Calculated properties

| Formula | Symmetry | System | Functional | Remark | Isotropic ²⁷Al hyperfine coupling a [MHz] | Axial ²⁷Al hyperfine coupling b (A∥ = a + 2b) [MHz] |
|---|---|---|---|---|---|---|
| wurtzite AlN | P63mc, No. 186 | pair made of substitutional yttrium on the aluminum site and substitutional zinc on the aluminum site, charge +1, spin 1, about C1 symmetry, nucleus: Al with 4 N at 1.85 to 1.88 Å, 1.87 Å from the atom with the most spin | DD-PBE0 on HSE06 geometries | the isotropic part lacks core polarization | -12.5 | 0.42 |